First-principles data

r2SCAN+rVV10 run on KInS2 (space group P212121) finished: volumetric mass density = 3.27 g/cm³, energy above the convex hull of competing phases = 21 meV atom⁻¹, atomization energy per atom = 3.57 eV/atom
r2SCAN run on LiHfCu4 (space group F-43m) finished: volumetric mass density = 8.96 g/cm³, energy above the convex hull of competing phases = 39 meV atom⁻¹, atomization energy per atom = 4.01 eV/atom, DOS at E_F = 0.56 per eV per atom
r2SCAN run on Co4GeP3 (space group Pm) finished: volumetric mass density = 7.17 g/cm³, energy above the convex hull of competing phases = 7 meV atom⁻¹, atomization energy per atom = 4.55 eV/atom, DOS at E_F = 0.31 per eV per atom
r2SCAN run on LuTiSi (space group P4/nmm) finished: volumetric mass density = 7.14 g/cm³, energy above the convex hull of competing phases = -30 meV atom⁻¹, atomization energy per atom = 5.29 eV/atom, DOS at E_F = 0.44 per eV per atom
r2SCAN run on K2ZnP2O7 (space group P42/mnm) finished: volumetric mass density = 3.02 g/cm³, atomization energy per atom = 4.87 eV/atom
r2SCAN run on Rb3InSb2 (space group Ibam) finished: volumetric mass density = 3.87 g/cm³, energy above the convex hull of competing phases = -15 meV atom⁻¹, atomization energy per atom = 2.20 eV/atom
r2SCAN run on Ru15IrSi16 (space group Fm-3m) finished: volumetric mass density = 9.01 g/cm³, energy above the convex hull of competing phases = 34 meV atom⁻¹, atomization energy per atom = 6.14 eV/atom, DOS at E_F = 0.12 per eV per atom
r2SCAN run on Na3BO3 (space group P21/c) finished: volumetric mass density = 2.54 g/cm³, energy above the convex hull of competing phases = -73 meV atom⁻¹, atomization energy per atom = 4.70 eV/atom
r2SCAN+rVV10 run on Na2Y2CuHg2 (space group I4/mmm) finished: volumetric mass density = 6.58 g/cm³, atomization energy per atom = 2.64 eV/atom, DOS at E_F = 0.465 per eV per atom
r2SCAN run on AgTiO2F (space group Ima2) finished: volumetric mass density = 5.89 g/cm³, atomization energy per atom = 5.28 eV/atom
r2SCAN run on KZr2O2N (space group R3m) finished: volumetric mass density = 5.50 g/cm³, energy above the convex hull of competing phases = 54 meV atom⁻¹, atomization energy per atom = 6.25 eV/atom, DOS at E_F = 0.12 per eV per atom
r2SCAN run on Zr2SiAsSe2 (space group P21/m) finished: volumetric mass density = 6.40 g/cm³, energy above the convex hull of competing phases = 32 meV atom⁻¹, atomization energy per atom = 5.21 eV/atom, DOS at E_F = 0.28 per eV per atom